Calculated properties

single Co atom adsorbed at an A-type, square-microfaceted step of Cu(111) by transition-state theory on RPBE with r2SCAN+rVV10's prefactor (remark: the same calculation in r2SCAN+rVV10 missed its lab check on barriers) -> per-path rate constant for hopping along the foot of the step at 25 °C 1.1e+07 s⁻¹, per-path rate constant for hopping along the foot of the step at 100 °C 1.5e+08 s⁻¹, per-path rate constant for hopping along the foot of the step at 250 °C 2.7e+09 s⁻¹, per-path rate constant for hopping along the foot of the step at 400 °C 1.4e+10 s⁻¹
w-aluminum nitride, vacancy-mediated Be diffusion on the Al sublattice, path: the lowest for long-range travel within one plane, charge -4 by HSE06 (remark: the pair may not be bound; a rival form or path lies close; not checked against measurements) -> lowest principal component of the activation elastic dipole tensor, transition state minus the orientation average of the ground state (positive if the crystal expands) -10.9 eV, middle eigenvalue of ΔP = P_saddle − ⟨P_ground state⟩, with ⟨ ⟩ the average over orientations (positive for lattice expansion) 4.9 eV, ΔP_max, largest principal elastic dipole of the transition state after subtracting the orientation-averaged ground-state dipole (positive for dilatation of the crystal) 5.5 eV
β-Si3N4 in P63/m, Mn on Si's site, charge 0, spin 3/2, about Cs symmetry, nucleus: Si with 4 N at 1.72 to 1.73 Å, 3.03 Å from the atom with the most spin by HSE06 (remark: the isotropic part lacks core polarization) -> Fermi-contact hyperfine coupling a for silicon-29 -3.28 MHz, ²⁹Si anisotropic HFCC A_aniso (A∥ = A_iso + 2A_aniso) -0.71 MHz
the aqueous cleavage of the Ga-As bond of Ga(OH)2(H2O)-AsH2 (a cluster model of GaAs) by OH⁻, 6 further explicit waters, etchant at 1 mol/L, hydrolysis by PBE0-D3(BJ)/SMD//B3LYP-D4 (remark: this method missed its lab check; no saddle was found, so a constrained structure stands in for it; includes the metal's uptake of water; the metal may hold too few waters) -> Gibbs energy of the first transition state relative to the separated reactants (Ga-As breaks, 25 °C) 16.5 kJ/mol
α-quartz silicon dioxide in P3221, F–Sn defect pair (F_O–Sn_Si), charge 0, spin 1/2, about C1 symmetry, nucleus: O with 1 Si at 1.61 Å and 1 Sn at 1.96 Å, 1.96 Å from the atom with the most spin by HSE06 -> isotropic ¹⁷O hyperfine constant A_iso -50.3 MHz, ¹⁷O anisotropic hfi parameter (A∥ − a)/2 -19.7 MHz, ¹⁷O quadrupole coupling constant -4.51 MHz, asymmetry of the EFG tensor 0.89, integrated spin magnetization in the atom's Voronoi volume 0.113 electrons, s contribution to the site's PAW-sphere spin magnetisation 0.006 electrons
amorphous InGaZnO_x (In/Ga/Zn molar ratio 2/2/1), O atom (bonded to 2 In and 1 Ga; 3.17 Å from the defect) at interstitial H (charge +1; as a hydroxyl; nearest metals Zn at 2.4 Å, Zn at 2.6 Å, In at 2.7 Å, In at 2.7 Å and In at 2.8 Å) by r2SCAN (remark: not checked against measurements; a learned potential made the glass; without the cell's charged background, about 0.2 eV higher per unit of positive charge; with the core hole its sign may differ) -> O 1s XPS binding energy shift (initial-state approximation) referenced to the mean of all O sites in the defect-free film -0.21 eV, initial-state O 1s core-level binding energy shift relative to the same atom in the defect-free structure 0.07 eV
gaseous RuHF2⁻, triplet, anion of: difluorohydridoruthenium by ωB97X-D3(BJ) -> vibrational wavenumber in the harmonic approximation (mode 1 out of 6, lowest first) 168 cm^-1, vibrational wavenumber in the harmonic approximation (mode 2 out of 6, lowest first) 214 cm^-1, vibrational wavenumber in the harmonic approximation (mode 3 out of 6, lowest first) 448 cm^-1, vibrational wavenumber in the harmonic approximation (mode 4 out of 6, lowest first) 524 cm^-1, vibrational wavenumber in the harmonic approximation (mode 5 out of 6, lowest first) 584 cm^-1, vibrational wavenumber in the harmonic approximation (mode 6 out of 6, lowest first) 2047 cm^-1
GeHF2-GeH3 + CH3COOOH reaction (aqueous Ge-Ge oxidation, cluster model of Ge), concerted oxidation pathway, an alternative to the lowest one located, 3 additional explicit waters, etchant concentration 1 mol/L by r2SCAN-D4/SMD//B3LYP-D4 (remark: this method missed its lab check; ωB97M-V's barriers for Ge and SiGe are far above those from measured etch rates) -> free energy of activation ΔG_act (25 °C, max. rise from reactants or any prior minimum) 56.0 kJ mol⁻¹
amorphous InGaZnO_x (In/Ga/Zn molar ratio 10/1/1), In atom (bonded to 7 O at 2.17 to 2.45 Å), quenched sample no. 2, free of defects by r2SCAN with semicore states (remark: such values missed their lab check, which had only other elements; a learned potential made the glass) -> QCC C_Q for In-115 223 MHz
gas-phase dissociative ionization e⁻ + GaMe2(NHtBu) → GaMe(NHtBu)⁺ + CH3 + 2 e⁻ by r2SCAN-D4//ωB97X-D3(BJ) (remark: not checked against measurements) -> thermodynamic threshold (T = 0 K) 8.89 eV
shorted MIM capacitor with a wurtzite Al0.67Sc0.33N(0001) dielectric and Pt(111) electrodes, 8 cation planes thick, ordered alloy with zigzag chains of the rarer cation, fcc Pt strained to fit the film, abrupt single-domain model, with Al in place of all the outermost cations at its top interface, polarized away from the top interface by r2SCAN+rVV10 (remark: not checked against measurements) -> out-of-plane polarisation at the film centre normalised to the bulk value 101 %
P2O5-SiO2 glass with an atomic ratio Si:P of 8:1 (model composition Si32P4O74), one N2 molecule, in the ring of 8 Si, 2 P and 10 O forming one cell's limiting constriction, whose centre lies 2.22 Å from the nearest atom of the undistorted network, shortest contact 2.73 Å for N···O by rev-vdW-DF2 on r2SCAN+rVV10 geometries (remark: not checked against measurements; the glass is a bond-switching model) -> activation energy of permeability (peak of the lowest-barrier path across the glass, gas-phase reference) 0.89 eV, percolation barrier for diffusion through the glass, measured from the deepest site 1.07 eV
amorphous Al2O3 with 7.2 OH per nm², reaction O-H* + WCl5 → O-WCl4* + HCl at a full inhibitor layer of (dimethylamino)trimethylsilane (bound by SiMe3(NMe2) + H* → SiC3H9* + C2H7N; 2.7 per nm²), 1.11 nm² cell by r2SCAN+rVV10 (remark: not checked against measurements; one patch of a glass that a learned potential made; the slab has a lower form) -> reaction energy with the products still adsorbed, referenced to the separated reactants -0.04 eV, reaction energy including product desorption, relative to the separated reactants -0.24 eV
the reaction cyclo[CH(SiH3)CHCHCHCH]* → cyclo[CH(SiH2)CHCHCHCH]* + H* on Si-terminated CoSi2(111) by rev-vdW-DF2 (remark: this method missed its lab check; DFT didn't follow the whole path) -> forward barrier E_a,fwd, referenced to the adsorbed reactant 0.73 eV, saddle-point energy with respect to the gaseous reactant -0.06 eV
gaseous GaHF, name: fluorohydridogallium by ωB97X-D3(BJ) -> r(Ga-H) 1.602 Å, r(Ga-F) 1.771 Å, F–Ga–H interatomic angle 114 °
dissociative ionization of gas-phase CClBr2I by electron impact to give CClBrI⁺ + Br + 2e⁻ by B2GP-PLYP-D3(BJ)//ωB97X-D3(BJ) (remark: this method's mean absolute error is over its lab check's limit) -> thermodynamic threshold (T = 0 K) 9.88 eV
gas-phase reaction CoCl2(CO) → CoCl2 + CO by a collision-limit estimate on CCSD(T)//PBE0-D3(BJ) (remark: not checked against measurements; a ground state's spin is unsure; the program warned about an electronic state) -> log10 of the upper limit to the high-pressure-limit rate constant (s⁻¹) at 200 °C 11.9, log10 of the upper limit to the high-pressure-limit rate constant (s⁻¹) at 300 °C 12.6, log10 of the upper limit to the high-pressure-limit rate constant (s⁻¹) at 400 °C 13.1
gaseous ReCl, name: rhenium monochloride by ωB97M-V without VV10//ωB97X-D3(BJ) (remark: not checked against measurements; a ground state's spin is unsure) -> mean static electronic polarizability ⟨α⟩ 10.7 Å^3
4H-silicon carbide, Cl–vacancy defect pair (Cl_C–V_C), 4H polytype, charge +2, spin 1/2, on the quasi-cubic site of C and the quasi-cubic site of C, about C1 symmetry, nucleus: Si with 3 C at 1.87 to 1.91 Å and 1 Si at 2.62 Å, 3.2 Å from the atom with the most spin by PBEsol on HSE06 geometries (remark: the isotropic part lacks core polarization) -> Fermi-contact hyperfine coupling a for silicon-29 -175 MHz, ²⁹Si anisotropic HFCC A_aniso (A∥ = A_iso + 2A_aniso) -20.4 MHz
amorphous InGaZnO_x (In/Ga/Zn molar ratio 5/1/6), O atom (bonded to 2 In and 2 Zn at 1.90 to 2.21 Å), quenched sample no. 4, free of defects by LAK on r2SCAN geometries (remark: such values missed their lab check; a learned potential made the glass) -> ¹⁷O quadrupole coupling constant (C_Q) 1.08 MHz
surface reaction WCl5* + Si* ⟶ WCl4* + SiCl* on the W(110) slab by harmonic transition-state theory on rev-vdW-DF2 (remark: this method missed its lab check on barriers; only an estimate, as no saddle converged) -> base-10 logarithm of the per-site reverse rate constant in s⁻¹ at 300 °C and unit coverages 4.5
gas-phase dissociative ionization e⁻ + nOctSH → CH3CH2CH2CH2CH2CH2CH2 + CH2SH⁺ + 2 e⁻, parent molecule: 1-octanethiol by PBE0-D3(BJ)//ωB97X-D3(BJ) (remark: not checked against measurements) -> thermodynamic threshold (T = 0 K) 11.07 eV
(100)-oriented Si0.5Ge0.5 with every surface dimer passivated as Si–OH and Ge–H, on alternate sides of the dimer row, etch step (*Ge)2(*GeH)Si(OH) + HF(g) → (*Ge)2(*GeH)SiF + H2O(g) (HF replacing OH), fourfold-coordinated Si, initially 1.66 Å from O and 2.39/2.39/2.46 Å from its Ge neighbors, 1.66 Å bond dissociates, 1.22 nm² simulation cell by r2SCAN+rVV10 (remark: its k-points omit Γ, so the gap may be too wide; one random arrangement of the alloy) -> calculated band gap of the thin slab before the reaction step, including surface states 1.49 eV, calculated electronic band gap of the thin slab in the transition structure, with surface states included 1.49 eV, calculated post-step slab gap (thin slab, incl. surface states, free of gaseous products) 1.49 eV
gas-phase dissociative ionization e⁻ + HfCp2H → HfCpH⁺ + Cp + 2 e⁻ by r2SCAN-D4//ωB97X-D3(BJ) (remark: not checked against measurements) -> thermodynamic threshold (T = 0 K) 10.95 eV
the reaction ScCp2Cl* + AlH3* → ScCp2* + AlH3Cl* on Al/Sc-terminated Al3Sc(111) by harmonic transition-state theory on optB88-vdW//rev-vdW-DF2 (remark: the same calculation in rev-vdW-DF2 missed its lab check on barriers; a lower path, on which other bonds change too, may exist; only an estimate, as no saddle converged) -> log10 of the forward reaction rate per site in s⁻¹ at unit coverages and 200 °C 4.9, log10 of the forward reaction rate per site in s⁻¹ at unit coverages and 300 °C 6.2, log10 of the forward reaction rate per site in s⁻¹ at unit coverages and 400 °C 7.1, base-10 logarithm of the per-site reverse rate constant in s⁻¹ at 300 °C and unit coverages 10.1
the reaction CH3CHCH2* → CH2CHCH2* + H* on Rh(111) by optB88-vdW//rev-vdW-DF2 (remark: not checked against measurements) -> reaction energy relative to isolated adsorbed species, without coadsorbate interactions -0.31 eV
rutile-structured TiO2 with Ti-site co-substitution of 1 Ba and 2 Ta per 16-f.u. supercell, space group P1, fully optimized lattice, most stable atomic arrangement found by r2SCAN+rVV10 (remark: not checked against measurements; the rutile cell is partly reconstructed; the rutile cell can't hold a distortion that may lower it) -> O contribution to the valence band maximum 0.97, relative contribution of Ti orbitals to the CB edge 0.92, relative contribution of O orbitals to the CB edge 0.06
substitutional H on an O site in amorphous indium gallium oxide (In/Ga = 3/1), n = 14 electron-trap sites, E_F = E_CBM by HSE06 (relaxed in HSE06) (remark: a learned potential made the glass; not checked against measurements) -> proportion of sites with equilibrium charge state +1 100 %
the reaction Al(CH3)3Cl* + CoCl* → Al(CH3)2Cl* + Co(CH3)Cl* on Al/Co-terminated CoAl(110) by RPBE//rev-vdW-DF2 (remark: this method puts whole depositions too far uphill; the program warned about an electronic state) -> reaction energy relative to isolated adsorbed species, without coadsorbate interactions -0.03 eV
missing O atom with Cl added, near the boundary of amorphous HfO2 on amorphous In3GaZn2O8, 0.5 Å deep in a-In3GaZn2O8, measured from interface 1 by HSE06 (remark: one site in one model; not checked against measurements) -> Cl binding energy at fixed charge state q = +1 (free-atom reference, positive = bound) 3.71 eV, E_bind of Cl (isolated-atom reference, positive = stable against loss of the atom), E_F at the amorphous In3GaZn2O8 CBM 2.60 eV
Ta(CH3)3Cl on Si-terminated TaSi2(10-12) by optB88-vdW//rev-vdW-DF2 (remark: the same calculation in rev-vdW-DF2 missed its lab check; some starts fell apart, so it may be short-lived) -> ΔE_form (ref. Ta(s), CH4(g), HCl(g), H2(g)) 0.78 eV
alpha-stannous oxide, Pt interstitial by r2SCAN+rVV10 -> nearest-neighbour distance d_NN of Pt (neighbour: Sn), charge 0 2.47 Å